{"formula": "trigonal In2TiF6", "sg": "P-3m1", "case": "+2.4% [1-100] uniaxial strain", "xc": "HSE06+BSE", "lowest direct exciton binding energy [eV]": 1.030, "lowest bright exciton energy [eV]": 3.009, "refractive index at 589 nm including excitonic effects": 2.159}